Computed values

the reaction TiI3* → TiI2* + I* on Si/Ti-terminated Ti5Si3(0001) by r2SCAN+rVV10//rev-vdW-DF2 (remark: this method puts whole depositions too far uphill; run without spin, with rev-vdW-DF2's change with spin added; the program warned about an electronic state) -> reaction energy for separately adsorbed reactants and products -0.59 eV
*CH$_{3}$C(CH$_{3}$)N → *CH$_{3}$C(CH$_{2}$)N + *H over W(110) by RPBE//rev-vdW-DF2 (remark: not checked against measurements) -> reaction energy for separately adsorbed reactants and products -0.59 eV
Ti(NH$_{2}$)Br$_{3}$* → TiBr$_{3}$* + NH$_{2}$* on N/Ti-terminated TiN(100) by optB88-vdW//rev-vdW-DF2 (remark: this method puts whole depositions too far uphill) -> reaction energy for separately adsorbed reactants and products 1.58 eV
the reaction COOH* → CO* + OH* on Si-terminated Mo3Si(110) by r2SCAN+rVV10//rev-vdW-DF2 (remark: not checked against measurements) -> reaction energy for separately adsorbed reactants and products -1.11 eV
(CH$_{3}$)$_{3}$CN* dissociation to CH$_{3}$C(CH$_{3}$)N* and CH$_{3}$* on the silicon-terminated hexagonal MoSi$_{2}$(10$\bar{1}$1) surface by optB88-vdW//rev-vdW-DF2 (remark: not checked against measurements) -> reaction energy for separately adsorbed reactants and products -0.20 eV
cyclo[CH$_{2}$CH$_{2}$CH$_{2}$CH$_{2}$CH$_{2}$CH]_ads → cyclo[CH$_{2}$CH$_{2}$CH$_{2}$CH$_{2}$CHCH]_ads + H_ads at the molybdenum (321) surface by rev-vdW-DF2 (remark: not checked against measurements) -> reaction energy for separately adsorbed reactants and products -0.57 eV
Al(CH$_{3}$CH(CH$_{3}$)O)I* decomposition to AlI* and CH$_{3}$CH(CH$_{3}$)O* on the Al termination of Al$_{3}$Ti(110) by rev-vdW-DF2 (remark: this method puts whole depositions too far uphill) -> reaction energy for separately adsorbed reactants and products 0.53 eV
Rh(111) with a terrace O coverage of 1.0 nm⁻², etch step *Rh + *O → RhO(g) (the Rh is an adatom, and takes O from the terrace), cell area 0.99 nm² by r2SCAN+rVV10 (remark: not checked against measurements; its electronic state is in doubt; r2SCAN+rVV10's magnetism here may be an artefact; the open-shell product is less sure) -> ΔE to the separated products 4.58 eV, ΔE$_{des}$ of the gaseous product 4.38 eV
amorphous HfO$_{2}$ surface bearing 6.7 OH groups per nm², reaction O-H* + PH2(tBu) → O-PH(tBu)* + H2 (PH2(tBu) = (tert-butyl)phosphine), supercell area of 1.19 nm² by rev-vdW-DF2//r2SCAN+rVV10 (remark: not checked against measurements; one patch of a glass that a learned potential made; other bonds change too) -> energy of the separated products relative to the separated reactants 0.38 eV
amorphous Ta$_{2}$O$_{5}$ surface bearing 4.7 OH groups per nm², reaction Ru(acac)3 → Ru(acac)2* + acac* (Ru(acac)3 = tris(acetylacetonato)ruthenium), supercell area of 1.27 nm² by r2SCAN+rVV10 (remark: not checked against measurements; one patch of a glass that a learned potential made; other bonds change too; the slab has a lower form) -> ΔE$_{r}$ for forming the adsorbed products from the non-interacting reactants, with the surface annealed 0.08 eV
scission of surface-bound SiClCH2CHCH2 into surface-bound CH2CHCH2 and SiCl on the Co/Si termination of CoSi(100) by RPBE//rev-vdW-DF2 (remark: not checked against measurements) -> reaction energy for separately adsorbed reactants and products 0.26 eV
Si(100)-(2×1) passivated with one H per dimer atom (two per dimer), etch step (*Si)2(*SiH)SiH + F(g) → (*Si)2(*SiH)Si• + HF(g) (F• taking H), cell area 1.18 nm² by r2SCAN+rVV10 (remark: not checked against measurements) -> net reaction energy including product desorption, relative to the separated reactants -2.51 eV, final-state energy before desorption, relative to the separated reactants -2.69 eV, ΔE$_{des}$ of the gaseous product 0.18 eV